{"formula": "SiH2I adsorbed on the Ni/Si termination of NiSi(111)", "xc": "rev-vdW-DF2", "shortest silicon-silicon bond from adsorbate to surface [Å]": 2.35, "Si–H bond distance in the adsorbate [Å]": 1.49, "Si–I bond distance in the adsorbate [Å]": 2.50}
{"formula": "SiCl adsorbed on Si-terminated tetragonal MoSi2(112) precovered with 7.3 Si per nm²", "case": "1.24 nm² cell", "xc": "rev-vdW-DF2", "remark": "the surface itself rearranges; the layer rearranges into a lower form than its reference; the search may have missed a lower arrangement of the layer", "shortest silicon-silicon bond from adsorbate to surface [Å]": 2.32, "Si–Cl bond distance in the adsorbate [Å]": 2.08}
{"formula": "SiH3 adsorbed on Mo(110) precovered with 10.7 Si per nm²", "case": "1.12 nm² cell", "xc": "rev-vdW-DF2", "shortest silicon-silicon bond from adsorbate to surface [Å]": 2.36, "Si–H bond distance in the adsorbate [Å]": 1.49}
{"formula": "SiI on Si-terminated NbSi2(10-12)", "xc": "rev-vdW-DF2", "remark": "a pose with a barely broken bond is lower; some starts fell apart, so it may be short-lived", "shortest silicon-silicon bond from adsorbate to surface [Å]": 2.40, "shortest Si–Nb bond length between adsorbate and surface [Å]": 2.67, "Si–I bond distance in the adsorbate [Å]": 2.48}
{"formula": "cyclo[CH(SiH3)CHCHCHCH] adsorbed on Si-terminated C49-TiSi2(021) (axes a < c < b)", "xc": "rev-vdW-DF2", "shortest silicon-silicon bond from adsorbate to surface [Å]": 2.62, "shortest Si–Ti bond length between adsorbate and surface [Å]": 2.77, "shortest H–Ti bond length between adsorbate and surface [Å]": 1.87, "shortest C–Si bond length between adsorbate and surface [Å]": 1.94, "d_max(Si-H) within the adsorbate [Å]": 1.67, "Si–C bond distance in the adsorbate [Å]": 1.95}
{"formula": "SiClI3 adsorbed on the Co/Si termination of CoSi(100)", "xc": "rev-vdW-DF2", "remark": "an adsorbate has partly split", "shortest silicon-silicon bond from adsorbate to surface [Å]": 2.54, "shortest I–Co bond length between adsorbate and surface [Å]": 2.52, "Cl–Si bond distance in the adsorbate [Å]": 2.10, "d_max(Si-I) within the adsorbate [Å]": 2.95}
{"formula": "SiI2 adsorbed on the Si-terminated (112) surface of tetragonal WSi2", "xc": "rev-vdW-DF2", "remark": "a pose with a barely broken bond is lower; some starts fell apart, so it may be short-lived", "shortest silicon-silicon bond from adsorbate to surface [Å]": 2.27, "shortest Si–W bond length between adsorbate and surface [Å]": 2.56, "d_max(I-Si) within the adsorbate [Å]": 2.52}
{"formula": "SiBrI on Si-terminated TaSi2(10-12)", "xc": "rev-vdW-DF2", "remark": "some starts fell apart, so it may be short-lived", "shortest silicon-silicon bond from adsorbate to surface [Å]": 2.41, "shortest Si–Ta bond length between adsorbate and surface [Å]": 2.52, "shortest I–Ta bond length between adsorbate and surface [Å]": 3.00, "Br–Si bond distance in the adsorbate [Å]": 2.25, "Si–I bond distance in the adsorbate [Å]": 2.67}
{"formula": "SiHCH3 on Si-terminated Mo3Si(110)", "xc": "rev-vdW-DF2", "remark": "some starts fell apart, so it may be short-lived", "shortest silicon-silicon bond from adsorbate to surface [Å]": 2.38, "shortest Si–Mo bond length between adsorbate and surface [Å]": 2.46, "shortest H–Mo bond length between adsorbate and surface [Å]": 1.82, "C–H bond distance in the adsorbate [Å]": 1.10, "C–Si bond distance in the adsorbate [Å]": 1.88, "Si–H bond distance in the adsorbate [Å]": 1.72}
{"formula": "SiHI2 adsorbed on silicon-terminated CoSi2(111) after deposition of 16.1 at./nm² of silicon", "case": "slab cell with a surface area of 1.12 nm²", "xc": "rev-vdW-DF2", "shortest silicon-silicon bond from adsorbate to surface [Å]": 2.36, "I–Si bond distance in the adsorbate [Å]": 2.47, "Si–H bond distance in the adsorbate [Å]": 1.49}
{"formula": "surface-bound SiClI3 on (210)-oriented TiSi (silicon termination, axial lengths b < c < a)", "xc": "rev-vdW-DF2", "remark": "an adsorbate has partly split; some starts fell apart, so it may be short-lived", "shortest silicon-silicon bond from adsorbate to surface [Å]": 2.68, "shortest I–Ti bond length between adsorbate and surface [Å]": 2.73, "Cl–Si bond distance in the adsorbate [Å]": 2.12, "d_max(Si-I) within the adsorbate [Å]": 2.97}
{"formula": "SiHF adsorbed on Si-terminated ZrSi2(021) (axes c < a < b)", "xc": "rev-vdW-DF2", "shortest silicon-silicon bond from adsorbate to surface [Å]": 2.41, "shortest Si–Zr bond length between adsorbate and surface [Å]": 3.31, "F–Si bond distance in the adsorbate [Å]": 1.63, "Si–H bond distance in the adsorbate [Å]": 1.50}